According to r2SCAN+rVV10, the reaction Ru(PhEt)(Et-chd·H)* + H2 → RuH(PhEt)(Et-chd·H)* + H* (with that H on an atom that held the fragment) on Al2O3 (amorphous, 7.2 OH/nm²) with the adsorbate from O-H* + Ru(PhEt)(Et-chd) → O-Ru(PhEt)(Et-chd·H)* (lateral cell area: 1.11 nm²) (remark: not checked against measurements; a product has no bond to the surface, and might desorb; one patch of a glass that a learned potential made; other bonds change too; the reference surface relaxed to a lower form; the slab has a lower form; the surface rearranged as it relaxed) has an adsorbed-product state energy with respect to the isolated reactants of -1.13 eV.